orthorhombic Ga₄AlSb₅ (space group Imm2) by MACE-MPA-0 (machine-learned potential) => Voigt–Reuss–Hill shear modulus 25.53 GPa, Young's modulus (Voigt–Reuss–Hill average) 65.46 GPa, Poisson's ratio (Hill) 0.282, Vickers hardness (empirical model) 3.855 GPa, aggregate compressional wave velocity VP 4.063 km s⁻¹, vt (polycrystal) 2.239 km s⁻¹
tetragonal Si₇C (space group I4̄2m) by PET-OMAD-S (machine-learned potential) => Voigt–Reuss–Hill shear modulus 66.67 GPa, Young's modulus (Voigt–Reuss–Hill average) 166.2 GPa, second-order elastic constant C11 175.9 GPa, second-order elastic constant C12 76.33 GPa, second-order elastic constant C13 77.16 GPa, second-order elastic constant C33 171.9 GPa
cubic Zr₃MnO (space group Pm3̄m) by PET-OMat-S (machine-learned potential) => Voigt–Reuss–Hill shear modulus 51.82 GPa, Young's modulus (Voigt–Reuss–Hill average) 136.6 GPa, second-order elastic constant C11 194.3 GPa, second-order elastic constant C12 90.88 GPa, second-order elastic constant C44 51.87 GPa, Poisson's ratio (Hill) 0.318
monoclinic AlIn₂B₂As₅ (space group Cm) by DFT (PBEsol) => Voigt–Reuss–Hill shear modulus 45.93 GPa, Young's modulus (Voigt–Reuss–Hill average) 115.8 GPa, highest zone-center phonon frequency of the computed cell 600.9 cm⁻¹, E_mix (ref. Al₃B₂As₅ and In₃B₂As₅, both Imm2) -0.691 meV per atom, Poisson's ratio (Hill) 0.260, Vickers hardness (empirical model) 6.936 GPa